DFT results

a-SiO₂ with an OH site density of 4.1 sites/nm², reaction O-H* + HfI4 → O-HfI3* + HI at a full inhibitor layer of butylphosphonic acid (bound by BuPO3H2 + OH* → PC4H10O3* + H2O; 3.4 per nm²), less one molecule per cell,, cell footprint 1.45 nm²
functional: r2SCAN+rVV10
remark: an unconfirmed saddle; one patch of a glass that a learned potential made; the slab has a lower form
atoms-in-molecules (AIM) charge of the reacting O atom at the transition state: -1.51 e
atoms-in-molecules (AIM) charge of the reacting H atom at the transition state: 0.16 e
atoms-in-molecules (AIM) charge of the reacting Hf atom at the transition state: 2.36 e
atoms-in-molecules (AIM) charge of the reacting I atom at the transition state: -0.10 e

a-Al₂O₃ with an OH site density of 7.2 sites/nm², reaction O-H* + MoO2Cl2 → O-MoO2Cl* + HCl at a full inhibitor layer of butyl(dimethylamino)dimethylsilane (bound by SiMe2(nBu)(NMe2) + H* → SiC6H15* + C2H7N; 2.7 per nm²), less one molecule per cell,, cell footprint 1.11 nm²
functional: r2SCAN+rVV10
remark: one patch of a glass that a learned potential made; the reference layer relaxed to a lower form; the slab has a lower form
atoms-in-molecules (AIM) charge of the reacting O atom at the transition state: -1.33 e
atoms-in-molecules (AIM) charge of the reacting H atom at the transition state: 0.50 e
atoms-in-molecules (AIM) charge of the reacting Mo atom at the transition state: 2.59 e
atoms-in-molecules (AIM) charge of the reacting Cl atom at the transition state: -0.56 e

a-HfO₂ with an OH site density of 6.7 sites/nm², reaction [C5H9O2]* + HfCp(NMe2)3 → NMe2* + [C5H9O2]Hf(C5H5)(NMe2)2* (HfCp(NMe2)3 = (cyclopentadienyl)tris(dimethylamido)hafnium) at a full inhibitor layer of pivalic acid (bound by tBuCOOH + OH* → C5H9O2* + H2O; 3.3 per nm²), less one molecule per cell,, cell footprint 1.19 nm²
functional: r2SCAN+rVV10
remark: an unconfirmed saddle; one patch of a glass that a learned potential made
atoms-in-molecules (AIM) charge of the reacting O atom at the transition state: -1.28 e
atoms-in-molecules (AIM) charge of the reacting N atom at the transition state: -1.23 e